With r2SCAN meta-GGA, we obtain for tetragonal Sc2LiCu2 intermetallic (I4/mmm) (same cell size and shape as Sc2PtCu2) a near-Fermi-level density of states (DOS, window half-width ≈ 0.2 eV) of 0.560 states/eV per atom, a G_Hill of 33.08 GPa, an isotropic Young's modulus in the Voigt–Reuss–Hill (VRH) scheme of 87.93 GPa, a C11 of 108.4 GPa, a C12 of 76.30 GPa and a C13 of 67.55 GPa. When unstrained NaF (Fm-3m) is measured, the band gap is 11.5 eV (approximate value). Calculations on rock-salt NaF (Fm-3m) (+0.8% biaxial strain parallel to (001)) with HSE06@PBE yield a calculated energy band gap of 8.43 eV.